Calculated properties

BeMg₃SeTeS₂ (space group Cm), -1.6% uniaxial strain along [010] by DFT (PBEsol) => static dielectric constant ε_0 7.7
MgZn₂STe₂ (space group Imm2) by r2SCAN meta-GGA => static dielectric constant ε_0 9.3